{"compound": "Ag2 Ga1 In1 Te4", "space_group": "I-42m", "method": "WC", "remark": "doubtful: it includes the strain energy of another functional's geometry", "heat of formation [eV atom⁻¹]": -0.15}
{"compound": "MoNiGe", "space_group": "Pnma", "method": "DFT-PBEsol", "heat of formation [eV atom⁻¹]": -0.25}